Computed values

OH-substituted 1T-PtS2 single layer, OH on the S sublattice, free-standing was studied in dielectric-dependent range-separated hybrid r²SCAN, where its most positive thermodynamically stable charge equals 1 e and its q_min (stable charge states) equals -1 e. Within ωB97M-V//ωB97X-D3(BJ), the vapor-phase elimination of atomic I from HOI to give OH (remark: not checked against measurements) is found to have a BDE at 0 K of 1.93 eV. An O atom (bonded to 1 In and 3 Zn; 2.97 Å from the defect) at an O vacancy (charge 0; the missing O was bonded to 1 In, 1 Ga and 2 Zn; nearest metals Ga at 1.5 Å, In at 2.0 Å, Zn at 2.1 Å, Zn at 2.8 Å and Zn at 2.9 Å) in a-InGaZnO (In:Ga:Zn = 5:1:6) was studied in r²SCAN (remark: not checked against measurements; a learned potential made the glass; with the core hole its sign may differ), where its initial-state O 1s core-level shift (CLS) from the mean O binding energy in the defect-free film equals -0.39 eV and its initial-state ΔBE(O 1s) vs. the same atom without the defect equals -0.36 eV. the gas-phase dissociation ZrCl4(OMe2)⁺ → ZrCl3(OMe2) + Cl⁺ was studied in ωB97M-V//ωB97X-D3(BJ) (remark: not checked against measurements), where its dissociation energy at 0 K equals 7.85 eV. Within rev-vdW-DF2, CH2CH2OH on Rh(111) with 9.9 preadsorbed CO per nm² (in-plane cell area 1.01 nm²) (remark: this method missed its lab check on clean surfaces) is found to have a formation energy referenced to gas-phase CH4, H2O and H2 of 1.72 eV and an adsorption energy difference from the bare surface (positive if weaker) of 0.32 eV. Within r²SCAN-D4//PBE0-D3(BJ), the gas-phase reaction [Ga(NH2)]2 → 2 Ga(NH2) (remark: not checked against measurements) is found to have an enthalpy change of dissociation at 298 K of 91.6 kJ mol⁻¹. Within r²SCAN with semicore states, an O atom (bonded to 2 In and 1 Ga at 1.86 to 2.07 Å) in a-InGaZnO (In:Ga:Zn = 3:1:2) (defect-free, melt-quenched sample 5) (remark: such values missed their lab check; a learned potential made the glass) is found to have an electric quadrupole coupling constant C_Q of the O-17 nucleus of 4.61 MHz. Within r²SCAN (VASP), the Sb vacancy at the intrinsic stacking fault on (111) in aluminium antimonide (AlSb) in F-43m, cubic (charge state +1) (remark: not checked against measurements; the reference site may not be converged; a lower structure may be missing; uncertain by about 0.005 eV from the potential step across the fault) is found to have a dopant segregation energy at the site closest to the fault plane, taken from the side of the polar fault with the lower dopant energy, negative values meaning segregation is favored of -0.068 eV and a dopant segregation energy at the most favorable site near the fault, taken from the side of the polar fault with the lower dopant energy, negative values meaning segregation is favored of -0.092 eV.